Formula  Case  Functional  Remark  Highest energy on the proposed pathway, relative to the vapour-phase reactant [eV]
the reaction Mo(N(CH3)2)4* → Mo(N(CH3)2)3* + N(CH3)2* on Si-terminated Mo3Si(110)  -  optB88-vdW//rev-vdW-DF2  the same calculation in rev-vdW-DF2 missed its lab check; no saddle was found on the path  -1.15
elementary step O3* → O2* + O* on EtCp-covered Ru(0001) (1.3 EtCp nm⁻²)  1.59 nm² of surface per periodic cell  RPBE//rev-vdW-DF2  no saddle, as the path falls straight to the products; a reactant or product has no intact minimum; further bonds break past the saddle  -2.35
reaction HCl* → Cl* + H* on N-terminated ε-TaN(10-11)  -  RPBE//rev-vdW-DF2  no saddle, as the path falls straight to the products; a reactant or product has no intact minimum  -0.39
*SiH3F → *SiH2F + *H on the Ni/Si-terminated NiSi(111) facet  -  RPBE//rev-vdW-DF2  no saddle was found on the path  0.34
the reaction SiH2(CH3)2* → SiH(CH3)2* + H* on Ir(111)  -  rev-vdW-DF2  this method missed its lab check; it probably has a faster way to split; no saddle, as the path falls straight to the products; a reactant or product has no intact minimum  -0.34
the reaction Al(CH3CH(CH2)CH3)2(CH2CHCH2)* → Al(CH3CH(CH2)CH3)2* + CH2CHCH2* on Al/Rh-terminated RhAl(110)  -  r²SCAN+rVV10//rev-vdW-DF2  the same calculation in rev-vdW-DF2 missed its lab check; the barrier may be far too high, as the path may not begin at the reactant's lowest pose; the path may not begin at the reactant's pose; no saddle was found on the path  -2.58
*Si3H8 → *SiH3SiHSiH3 + *H on the Co/Si-terminated CoSi(100) facet  -  RPBE//rev-vdW-DF2  it probably has a faster way to split; no saddle was found on the path  -1.79
Al(CH3)2F(a) → Al(CH3)F(a) + CH3(a) on the tungsten (110) surface  -  optB88-vdW//rev-vdW-DF2  the same calculation in rev-vdW-DF2 missed its lab check; no saddle, as the path falls straight to the products; the top lies below the separated reactants or products  -1.91
Zn(C2H5)2(a) → Zn(C2H5)(a) + C2H5(a) on the rhodium (111) surface  -  optB88-vdW//rev-vdW-DF2  the same calculation in rev-vdW-DF2 missed its lab check; it probably has a faster way to split; no saddle, as the path falls straight to the products; a reactant or product has no intact minimum  -1.44
bond scission in Al(C2H5)3* to give Al(C2H5)2* and C2H5* on Al-terminated RuAl(100) with a pre-existing Ru adlayer of 22.3 atoms per nm²  1.07 nm² of surface per periodic cell  RPBE//rev-vdW-DF2  the program warned about an electronic state; the layer is metastable; no saddle, as the path falls straight to the products; a reactant or product has no intact minimum; further bonds break past the saddle  -1.91
bond scission in SiClI3* yielding SiI3* + Cl* on Si-terminated TiSi(210) (axes chosen so that b < c < a)  -  r²SCAN+rVV10//rev-vdW-DF2  the same calculation in rev-vdW-DF2 missed its lab check; an earlier saddle may be higher; it probably has a faster way to split; no saddle was found on the path  -1.96
reaction Al(CH3)2(Cp)* → Al(CH3)(Cp)* + CH3* on Al/Co-terminated CoAl(110)  -  RPBE//rev-vdW-DF2  no saddle, as the path falls straight to the products; the top lies below the separated reactants or products  -0.19
dissociation of adsorbed Si2H6 into adsorbed SiH3SiH2 and H on N(CH3)2-precovered Mo(110) (2.7 N(CH3)2 per nm²)  1.12 nm² of surface per periodic cell  RPBE//rev-vdW-DF2  no saddle was found on the path; a reactant or product has no intact minimum; further bonds break past the saddle  0.13
bond cleavage in O2* to give 2 O* at the PtSi(011) surface terminated by Si atoms (Miller indices for b < a < c)  -  optB88-vdW//rev-vdW-DF2  the same calculation in rev-vdW-DF2 missed its lab check; it probably has a faster way to split; no saddle, as the path falls straight to the products; a reactant or product has no intact minimum  -2.84
SiH2I2* → SiHI2* + H* on Si-terminated C54-TiSi2(111) with 17.6 Ti/nm² preadsorbed  1.36 nm² of surface per periodic cell  r²SCAN+rVV10//rev-vdW-DF2  the same calculation in rev-vdW-DF2 missed its lab check on clean surfaces' barriers; no saddle, as the path falls straight to the products; a reactant or product has no intact minimum; further bonds break past the saddle  -4.66
acac ligand transfer from adsorbed Ni(acac)2 to the Ni(111) surface leaving adsorbed Ni(acac)  acac: acetylacetonate  r²SCAN+rVV10//rev-vdW-DF2  the same calculation in rev-vdW-DF2 missed its lab check; close to its periodic image, so may depend on the cell's size; no saddle, and the path may rise further  -2.55
dissociation of adsorbed Si2H6 into SiH3SiH2* and H* on Si-terminated Mo5Si3(110)  -  rev-vdW-DF2  this method missed its lab check; it probably has a faster way to split; no saddle, as the path falls straight to the products; a reactant or product has no intact minimum  -1.33
the reaction Br2* → 2 Br* on Al-terminated Al3Ti(110)  -  optB88-vdW//rev-vdW-DF2  the same calculation in rev-vdW-DF2 missed its lab check; no saddle, as the path falls straight to the products; a reactant or product has no intact minimum  -1.87
the reaction Al(dmap)I2* → Al(dmap)I* + I* on Al/Ni-terminated NiAl(110)  dmap: 1-dimethylamino-2-propoxide  optB88-vdW//rev-vdW-DF2  the same calculation in rev-vdW-DF2 missed its lab check; the barrier may be far too high, as the path may not begin at the reactant's lowest pose; the path may not begin at the reactant's pose; no saddle was found on the path  -1.20
reaction I2* → 2 I* on Ru/Si-terminated CsCl-type RuSi(110)  -  RPBE//rev-vdW-DF2  no saddle, as the path falls straight to the products; a reactant or product has no intact minimum  -1.09
bond scission of adsorbed SiH2Cl2 that gives SiHCl2* and H* on cobalt (0001)  -  r²SCAN+rVV10//rev-vdW-DF2  the same calculation in rev-vdW-DF2 missed its lab check; it probably has a faster way to split; no saddle was found on the path; a reactant or product has no intact minimum; further bonds break past the saddle  -0.40
reaction SiI3N(C(CH3)(NCH3))(CH3)* → SiI2N(C(CH3)(NCH3))(CH3)* + I* on Sc/Si-terminated ScSi(010) (axes c < a < b)  -  RPBE//rev-vdW-DF2  it probably has a faster way to split; no saddle, as the path falls straight to the products; a reactant or product has no intact minimum; further bonds break past the saddle  -0.75
the reaction HF* → F* + H* on N/Ti-terminated TiN(100)  -  optB88-vdW//rev-vdW-DF2  the same calculation in rev-vdW-DF2 missed its lab check; no saddle, as the path falls straight to the products; a reactant or product has no intact minimum  -0.59
surface reaction Al(C2H5)3_ads → Al(C2H5)2_ads + C2H5_ads at the Al/Ir-terminated (110) surface of IrAl  -  rev-vdW-DF2  this method missed its lab check; it probably has a faster way to split; no saddle, as the path falls straight to the products; the top lies below the separated reactants or products  -2.08